| Crystal | Symmetry | Case | Theory | Lowest optical phonon at the zone centre (negative if imaginary) [cm⁻¹] |
|---|---|---|---|---|
| tetragonal AlNiCuTi | P4mm, #99 | - | GGA-PBEsol | 148.7 |
| rhombohedral Cr4MgTe8 | R-3m, #166 | - | MACE-MPA-0 (machine-learned potential) | 46.55 |
| tetragonal ordered In0.5Al0.5Sb | P-4m2, #115 | -1.5% biaxial strain in the (001) plane | GGA-PBEsol | 45.06 |
| monoclinic GaMgNaO3 | C2/c, #15 | - | GGA-PBEsol | -108.5 |
| hexagonal AlRh | P-6m2, #187 | - | revPBE | 221.6 |
| orthorhombic NiTaSi2 | Pmn2_1, #31 | - | MACE-MPA-0 (machine-learned potential) | 85.91 |
| In3AlP4 | R3m | -2% biaxial strain in the (0001) plane | GGA-PBEsol | 42.70 |
| rhombohedral ScSbSe2Te | R3m, #160 | - | r2SCAN+D3(BJ) | 48.68 |
| InGa2P3 | P3m1 | -3.6% biaxial strain in the (11-20) plane | GGA-PBE | 50.79 |
| SnZrS4 | - | 2D sheet, +0.8% uniaxial strain in its plane, at right angles to a shortest lattice vector | r²SCAN | 43.79 |
| Fe6PtNi | P4/mmm | - | GGA-PBEsol | 127.7 |
| ZrC | R3m | - | GGA-PBE | 70.17 |
| PtCuIn | F-43m | - | GGA-PBEsol | 116.9 |
| trigonal Al4Te2SeS | P3m1, #156 | +1.6% biaxial strain in the (0001) plane | PBE+D3(BJ) | 23.93 |
| cubic PbCoNb | F-43m, #216 | +4.5% biaxial strain in the (110) plane, other dimensions held | PET-OMAD-S (machine-learned potential) | 143.0 |
| tetragonal Al2Ca | I4/mmm, #139 | - | PET-OMAD-S (machine-learned potential) | 169.2 |
| trigonal Ca2CdMgO4 | P3m1, #156 | - | PET-OMat-S (machine-learned potential) | 64.07 |
| tetragonal CrVBa2O6 | P4/mmm, #123 | - | CHGNet 0.3.0 (machine-learned potential) | -251.9 |
| tetragonal HfGeO4 | P-42_1m, #113 | - | SevenNet-0 (machine-learned potential) | 108.3 |
| RuCoNiAl6 | Imm2 | - | PET-OMat-S (machine-learned potential) | 83.86 |
| Li3PS4 | I-42m | +2% uniaxial strain along [110], other dimensions held | PET-OMat-S (machine-learned potential) | 101.1 |
| orthorhombic ordered GaP0.5As0.5 | Pmn2_1, #31 | - | GGA-PBEsol | 71.46 |
| trigonal Cd8S4Se3Te | P3m1, #156 | - | Stillinger-Weber (force field) | 27.86 |
| TiN | - | +2% uniaxial strain along [001] | SevenNet-l3i5 (machine-learned potential) | 432.4 |